DFT results

r2SCAN predicts that C-type Y₂O₃ has a one-dimensional rms displacement of Y atoms at 298 K of 0.063 Å and a one-dimensional rms displacement of O atoms at 298 K of 0.075 Å.
r2SCAN gives As1 Cu1 Ga2 Se2 (space group I4̄m2) a one-dimensional rms displacement of Cu atoms at 298 K of 0.125 Å, a one-dimensional rms displacement of Ga atoms at 298 K of 0.095 Å, a one-dimensional rms displacement of As atoms at 298 K of 0.087 Å and a one-dimensional rms displacement of Se atoms at 298 K of 0.092 Å.
r²SCAN+rVV10 predicts that Rb2 S4 W1 (space group Pnma) has a one-dimensional rms displacement of Rb atoms at 298 K of 0.164 Å, a one-dimensional rms displacement of W atoms at 298 K of 0.121 Å and a one-dimensional rms displacement of S atoms at 298 K of 0.166 Å.
r2SCAN predicts that CaGa2Al2 (space group I4/mmm) has a one-dimensional rms displacement of Ca atoms at 298 K of 0.106 Å, a one-dimensional rms displacement of Ga atoms at 298 K of 0.094 Å and a one-dimensional rms displacement of Al atoms at 298 K of 0.096 Å.